First-principles data

Calculations on the reaction Ru(dmpd)2 → C14H21Ru* + H* (by C-H scission, on the surface's metal atoms; Ru(dmpd)2 = bis(2,4-dimethylpentadienyl)ruthenium) on bare cubic TaN(100), distorted (cell footprint 1.54 nm², gas pressure set to 10 Pa) with transition-state theory on optB88-vdW//r2SCAN+rVV10 (remark: r2SCAN+rVV10 missed its lab check on sticking probabilities; includes a rearrangement of the surface; its electronic state is in doubt; other bonds change too; the adsorbed molecule has a nearly broken bond; the ideal slab's distortion is peculiar to this cell) yield a Arrhenius activation energy of the reaction from the adsorbed state (250 °C) of 0.20 eV and a log10 of the rate constant of the reaction from the adsorbed state in s⁻¹ (250 °C) of 11.3.
With HSE06 + Boltzmann transport with a constant mean free path, we obtain for NbRuB (Pmma) (r2SCAN structure, axes b < c < a) (remark: the same calculation in r2SCAN missed its lab check; a component's sign depends on the scattering that is assumed; so anisotropic that a polycrystal's value can lie far from the mean) an ordinary weak-field Hall coefficient at 295 K (negative if electron-like) (field along a) of -1.22 ×10⁻¹⁰ m³/C, an ordinary weak-field Hall coefficient at 295 K (negative if electron-like) (field along b) of -11.8 ×10⁻¹⁰ m³/C, an ordinary weak-field Hall coefficient at 295 K (negative if electron-like) (field along c) of -5.42 ×10⁻¹⁰ m³/C and an ordinary weak-field Hall coefficient at 295 K (negative if electron-like) (averaged over directions) of -6.14 ×10⁻¹⁰ m³/C.
With LAK on r2SCAN geometries, we obtain for an O atom (bonded to 3 In and 1 Zn; 3.74 Å from the defect) at an O vacancy holding one H (charge -1; as H on metal; the missing O was bonded to 4 In; nearest metals In at 1.9 Å, In at 2.0 Å, In at 2.3 Å, In at 2.3 Å and Ga at 3.5 Å) in amorphous phase of In-Ga-Zn-O with 3:1:2 cation stoichiometry (remark: such values missed their lab check; a learned potential made the glass; metals trap two of the electrons, and in HSE06 such forms are almost never as stable as charge +1) a quadrupole coupling C_Q of ¹⁷O of -1.39 MHz.
With CCSD(T)//ωB97X-D3(BJ), we obtain for dissociative ionization of gaseous IrCl by electron impact to form Ir⁺ + Cl + 2 e⁻ (remark: not checked against measurements; a ground state's spin is unsure) a thermochemical threshold energy at 0 K of 12.12 eV.
With r2SCAN+rVV10, we obtain for the reaction O-[C3H7Cl2Si]* + MoO2Cl2 → O-MoOCl2(O[C3H7Cl2Si])* at a full inhibitor layer of trichloro(propyl)silane (bound by Si(nPr)Cl3 + H* → SiC3H7Cl2* + HCl; 2.7 per nm²), less one molecule per cell, on amorphous Al$_2$O$_3$ film surface with an areal OH density of 7.2/nm² (surface cell area 1.11 nm²) (remark: not checked against measurements; one patch of a glass that a learned potential made; the slab has a lower form) a reaction energy (from the separated reactants to the adsorbed products) of -0.88 eV.
With r2SCAN, we obtain for an interstitial H atom next to a B substitutional on Si in alpha-quartz O$_2$Si (P3$_2$21, No. 154) (charge 0, C1 symmetry, local vibrational mode: the 5th highest of 7, in a phonon gap) (remark: its lab check passed, but had no case like this) a harmonic wavenumber of 948 cm-1 and a harmonic wavenumber (¹⁰B in place of ¹¹B at the defect's B) of 953 cm-1.
With r2SCAN-D4/SMD//B3LYP-D4, we obtain for the wet-etch step in which aqueous OH⁻ cleaves the Ge-H bond of the Ge cluster model GeH(GeH$_3$)$_2$-H (no further explicit waters, etchant at 1 mol/L, direct path with no adduct) (remark: this method missed its lab check; with so few waters the separated reactants lie too high, so the etchant seems too reactive) a Gibbs energy of the reactant complex relative to the separated reactants (25 °C) of 12.7 kJ/mol, a Gibbs energy of the intermediate relative to the separated reactants (with the bond broken and a new group on the center, 25 °C) of 59.0 kJ/mol, a Gibbs energy of the second transition state relative to the separated reactants (H transfer, 25 °C) of 53.6 kJ/mol and a Gibbs energy of the product complex relative to the separated reactants (25 °C) of -1.3 kJ/mol.
With r2SCAN, we obtain for an In atom (bonded to 5 O; 3.63 Å from the defect) at an O vacancy holding two H (charge 0; as two H on metals; the missing O was bonded to 4 In; nearest metals In at 2.0 Å, In at 2.2 Å, In at 2.3 Å, In at 2.6 Å and In at 3.7 Å) in In$_2$O$_3$ with an amorphous structure (remark: such values missed their lab check, which had only other elements; a learned potential made the glass) a quadrupole coupling C_Q of ¹¹⁵In of -140 MHz and a field-gradient asymmetry η of 0.36.
With r2SCAN with HSE06 band edges, we obtain for a substitutional Hf dopant in Ge (dopant-favourable growth limit, (Δμ_Hf, Δμ_Ge) = (-1.44, 0) eV with respect to the elements) (remark: an unsure finite-size correction; the defect may not keep this charge in a larger cell; not checked against measurements) a formation energy with Fermi level at valence band top (charge -2) of 5.17 eV and a formation energy with Fermi level at valence band top (charge -3) of 6.31 eV.
Calculations on O interstitial in amorphous In-Ga-O (In:Ga = 1:1) (charge 0, as a peroxide ion, with O bonded to Ga at 2.00 Å, In at 2.16 Å, and O bonded to In at 2.22 Å, In at 2.34 Å, In at 2.53 Å) with r2SCAN (remark: a learned potential made the glass) yield a O-O bond length of 1.507 Å, a highest harmonic wavenumber of the defect's atoms, with the host held of 836 cm-1 and a mean Bader charge of that O of -0.73 e.
With HSE06 on r2SCAN geometries, we obtain for a Zn atom (bonded to 4 O; 2.99 Å from the defect) at an O vacancy (charge 0; the missing O was bonded to 1 In, 1 Ga and 2 Zn; nearest metals Zn at 2.1 Å, Ga at 2.2 Å, In at 2.3 Å, Zn at 2.4 Å and Zn at 3.0 Å) in low-density a-InGaZnO$_4$ (ρ = 4.75 g/cm³) (remark: such values missed their lab check; a learned potential made the glass) a quadrupole coupling C_Q of ⁶⁷Zn of 31.1 MHz.
Calculations on the surface reaction Al(CH$_3$)(ads) + H(ads) → Al(ads) + CH$_4$(ads) on Al-terminated RuAl(100) with rev-vdW-DF2 yield a Al-C distance in the transition state (breaking bond) of 2.33 Å, a C-H distance in the transition state (forming bond) of 1.48 Å, a magnitude of the transition state's imaginary frequency (rigid slab) of 1442 cm-1, a net Bader charge on the adsorbate in the transition state of -0.58 e and a zero-point correction to the forward barrier of -0.02 eV.
Calculations on a Cl atom (bonded to Hf, and to 3 Mo of the surface; one of 2 alike) of intact adsorbed HfCp2Cl2 on bare Mo(110) (coverage 0.89 per nm²) with PBEsol ΔSCF on r2SCAN+rVV10 geometries (remark: its lab check passed, but had no case like this; at best metastable, as a reacted form is lower) yield a core-level Cl 2p3/2 binding energy (from the Fermi level, calibrated to one measured line) of 199.90 eV.
With r2SCAN, we obtain for Zn at the coincidence interface of Mo(001) with TiN(001) (substituting on the most compressed Mo site, one solute atom per 0.79 nm², matched at 8:9 surface cells, rotated by 45°, TiN strained by -0.7% and -0.7%) (remark: not checked against measurements; an idealized interface, with no sites tried inside the TiN) a segregation energy from a substitutional site in bulk Mo (negative if bound) of -0.16 eV.
With r2SCAN on HSE06 geometries, we obtain for a N vacancy next to a Fe substitutional on Ga in GaN (charge +2, spin 2, about Cs symmetry, nucleus: Ga with 4 N at 1.93 to 1.96 Å, 3.21 Å from the atom with the most spin, mean of 2 alike) (remark: the isotropic part lacks core polarization; in a test radical the isotropic part was over 25% off the all-electron value) an isotropic ⁶⁹Ga hyperfine coupling a of 15.6 MHz and an axial ⁶⁹Ga hyperfine coupling b (A∥ = a + 2b) of 1.47 MHz.
Calculations on gaseous LaHCl2 (name: dichlorohydridolanthanum) with ωB97X-D3(BJ) yield a zero-point energy of 0.167 eV.
Calculations on wurtzite GaN with Sc on 33.3% of the cation sites ((0001) film at +1% biaxial strain, one quasi-random Ga32Sc16N48 cell, single domain) with r2SCAN+rVV10 (remark: this method missed its lab check) yield a piezoelectric constant d33,f of a clamped film (along its normal) of 10.03 pm/V.
Calculations on the gas-phase dissociative ionization e⁻ + MnBr(CO) → Mn(CO) + Br⁺ + 2 e⁻ with r2SCAN-D4//ωB97X-D3(BJ) (remark: not checked against measurements; a ligand is only loosely held, with no true bond) yield a thermochemical threshold energy at 0 K of 16.29 eV.
With r2SCAN+rVV10, we obtain for the reaction MoO2Cl2 → MoO2Cl* + Cl* at a full inhibitor layer of butylphosphonic acid (bound by BuPO3H2 → PC4H10O3* + ½ H2; 5.4 per nm²) on Cu(111) (clean surface) (surface cell area 1.48 nm²) (remark: not checked against measurements; from a constrained structure, not a true saddle; includes a rearrangement of the surface; the inhibitors move aside, over an unknown barrier; the top may be a constrained point on the way into the layer) a transition-state energy (relative to the separated reactants) of 1.57 eV and a shift of the transition-state energy by the inhibitor (inhibited less uninhibited surface, each at its best site) of 2.94 eV.
Calculations on vacancy-compensated Mg-doped Hf$_{0.5}$Zr$_{0.5}$O$_2$ (monoclinic, P21/c) with 3.12% Mg on cation sites and 1.56% vacancies on O sites (on a (111) polar-phase template at -1% epitaxial strain, in its own energetically favored orientation, one Zr$_{16}$Hf$_{15}$MgO$_{63}$ quasirandom configuration) with r2SCAN+rVV10 (remark: the monoclinic phase is strongly distorted) yield a volume per cation site of 34.78 Å³ and a mean in-plane stress (positive if tensile) of 0.6 GPa.
With r2SCAN-D4//PBE0-D3(BJ), we obtain for the gas-phase reaction TeEt2 → TeEt + Et a bond dissociation enthalpy at 298 K of 192.7 kJ/mol.
Calculations on an ordered monolayer of the phosphonic acid C4H11O3P (R-PO(OH)2 → RPO3H* + H*, R = butyl, H* on a surface anion) on clean monoclinic HfO$_2$(-111) (coverage 4.58 molecules nm⁻², 2 per surface cell) with r2SCAN+rVV10 on rev-vdW-DF2 geometries (remark: not checked against measurements; a proton has passed between the heads, so the equation gives their average form) yield a reaction energy per molecule (from the uncoated surface and the gas, negative if favourable) of -3.28 eV.
Calculations on wurtzite GaN with 50% Er on the cation sublattice (zero external stress, single Ga$_{24}$Er$_{24}$N$_{48}$ SQS cell, concerted ferroelectric switching via layered hexagonal geometry) with HSE06 on r2SCAN+rVV10 geometries (remark: 4f levels left out) yield a calculated band gap (at the transition state) of 2.14 eV.
With r2SCAN+rVV10, we obtain for a 3-atom Ir cluster on monolayer h-BN (lowest flat-lying form) a shortest Ir-Ir distance within the cluster of 2.37 Å, a shortest distance to a surface B atom of 2.21 Å, a net Bader charge on the cluster of 0.04 e, a net Hirshfeld spin moment on the cluster of 3.0 μB and an adhesion energy against the free cluster frozen in this shape (positive if bound) of 1.25 eV.